Computed values

low-cristobalite SiO2(101) with 4.9 single silanol groups per square nanometre, reaction O-Si(OEt)3* + O3 → O-Si(OEt)2(OCHMe-OOOH)* (oxidant's insertion; following O-H* + Si(OEt)4 → O-Si(OEt)3* + EtOH; the grafted Si is bonded to one O of the surface), 1.63 nm² surface cell
functional: rev-vdW-DF2//r2SCAN+rVV10
remark: not checked against measurements; one determinant describes ozone poorly
Ea from the adsorbed state: 0.56 eV
apparent activation energy (TS relative to the separated reactants): 0.28 eV
Ea,rev: 2.53 eV
ΔE‡_overall, largest rise from any state to a subsequent one: 0.56 eV